Q: What does PBEsol+U give for orthorhombic Mg$_2$CdZnTe$_4$ in Pmm2, orthorhombic?
A: The energy of mixing from Cd3ZnTe4 and Mg3ZnTe4 in the Pmm2 structure is 2.163 meV/atom.